Calculated properties

compound	symmetry	system	functional	remark	result
Ruddlesden-Popper strontium orthostannate	I4/mmm	antimony substitutional on tin	r2SCAN with HSE06 band edges	-	no. of unpaired e⁻ (charge +1) 0.00; no. of unpaired e⁻ (charge 0) 1; no. of unpaired e⁻ (charge -1) 0.00
Al2Sn(BO3)2F2	I41/amd	boron vacancy	r2SCAN with HSE06 band edges	-	no. of unpaired e⁻ (charge +1) 0.00; no. of unpaired e⁻ (charge -1) 0.00; no. of unpaired e⁻ (charge -2) 1; no. of unpaired e⁻ (charge -3) 0.00
wurtzite-derived cadmium germanium nitride	-	cadmium vacancy	r2SCAN with HSE06 band edges	-	no. of unpaired e⁻ (charge -1) 1; no. of unpaired e⁻ (charge -2) 0.00
CoPSe	Pbca	F on Se's site	r2SCAN with HSE06 band edges	further charges may be stable	no. of unpaired e⁻ (charge +1) 0.00; no. of unpaired e⁻ (charge 0) 1